Cu2InGaS4 (I-42m), at 1.5 GPa
functional: HSE06 hybrid DFT
me*: 0.18 mₑ

Ag3PSe4 (Pmn21), +1.6% biaxial strain in the (100) plane, other dimensions held
functional: r2SCAN meta-GGA
me*: 0.17 mₑ